We ran SCAN+rVV10 on C18H4Cl4As4S4 (P-1) (at 0.5 GPa) and found that its volume is 15.1 Å³/atom.
When Pt<sub>8</sub>GaGe<sub>2</sub> (No. 71) is calculated with DFT-PBEsol, the volume is 15.2 Å³/atom.